Task: estimate the HSE06 hybrid DFT result for the (110) surface plane of TiPd$_2$Zn$_3$ (P4mm, No. 99) (6.7 Å thick film) (remark: doubtful).
Answer: spin polarisation near the Fermi level 0.48 %